DFT results

crystal & space group & case & method & result \\
\hline
Cu5 Pt3 & #123 & - & PBEsol & N(E) within ~0.2 eV of EF 0.607 states/eV per atom \\
alpha-NbPt3 & - & - & HSE06 & N(E) within ~0.2 eV of EF 0.388 states/eV per atom \\
Nb1 P5 Sc4 & #71 & - & HSE06 & N(E) within ~0.2 eV of EF 0.183 states/eV per atom \\
P1 Sn1 Ti2 & #194 & - & r2SCAN-L & N(E) within ~0.2 eV of EF 0.855 states/eV per atom \\
As1 Cd2 Cu2 P1 & #187 & with the lattice vectors of Ca2Cu2PAs & LDA & N(E) within ~0.2 eV of EF 0.298 states/eV per atom \\
CoSe & I4/m & - & LDA & N(E) within ~0.2 eV of EF 0.834 states/eV per atom \\
Mo5 Pd1 & #65 & - & r2SCAN & N(E) within ~0.2 eV of EF 0.867 states/eV per atom \\
Bi2 Sn1 Zn1 & #225 & - & PBEsol+D3 & N(E) within ~0.2 eV of EF 0.618 states/eV per atom; Fermi-surface average of vF 8.386 10⁵ m/s \\
Co2Ni2In2BiSb & Pm & - & PBEsol & N(E) within ~0.2 eV of EF 0.628 states/eV per atom \\
Co1 Ti1 & #221 & (110) plane strained biaxially by +1% & BEEF-vdW & N(E) within ~0.2 eV of EF 0.931 states/eV per atom; Fermi-surface average of vF 3.355 10⁵ m/s; spin polarization near the Fermi level 49.46 %; largest single-site spin moment (m_max) 1.003 Bohr magnetons; energy difference ΔE with respect to the unstrained lattice 1.683 meV atom⁻¹; average in-plane stress (σxx + σyy)/2 (tensile > 0) 2.478 GPa \\
Nb2 Pd1 Se6 & #12 & +1.5% equibiaxial strain in (100), other strain components zero & rev-vdW-DF2 & N(E) within ~0.2 eV of EF 0.566 states/eV per atom; energy difference ΔE with respect to the unstrained lattice 3.179 meV atom⁻¹; average in-plane stress (σxx + σyy)/2 (tensile > 0) 1.655 GPa \\
Ag1 Co1 Cu1 Sn1 & #47 & shear strain of +1.5% between the [010] and [100] directions & r2SCAN & N(E) within ~0.2 eV of EF 0.620 states/eV per atom; Fermi-surface average of vF 3.823 10⁵ m/s; energy difference ΔE with respect to the unstrained lattice 0.895 meV atom⁻¹; shear component of the stress tensor 1.316 GPa \\
Co3Ni2Si5 & P4/mmm & - & PBEsol & N(E) within ~0.2 eV of EF 0.636 states/eV per atom; spin polarization near the Fermi level -33.06 %; elastic stiffness coefficient c11 224.2 GPa; elastic stiffness coefficient c12 233.0 GPa; elastic stiffness coefficient c13 204.8 GPa; elastic stiffness coefficient c33 220.4 GPa \\
Nb3Ru & Pm-3n & -0.5% uniaxial strain along [111] & PBEsol & N(E) within ~0.2 eV of EF 0.726 states/eV per atom; energy difference ΔE with respect to the unstrained lattice 0.208 meV atom⁻¹; tension-positive uniaxial stress -0.808 GPa \\
Co2NiAg3 & P3m1 & +1% biaxial strain in the (0001) plane & r2SCAN & N(E) within ~0.2 eV of EF 0.729 states/eV per atom; spin polarization near the Fermi level -61.47 %; largest single-site spin moment (m_max) 2.028 Bohr magnetons \\
Ni3 Pt2 Y3 & #189 & - & BEEF-vdW & N(E) within ~0.2 eV of EF 0.479 states/eV per atom \\